DFT results

| Compound | Space group | Method | Result |
|---|---|---|---|
| AuRu3Y4 | P4/mmm | r2SCAN | ρλ along the worst axis 16.2 ×10⁻¹⁶ Ω m² |
| Nb4BaO6 | P4/mmm | r2SCAN | absorptive part ε_2 of the interband dielectric function averaged from 800 to 2500 nm 7.4 |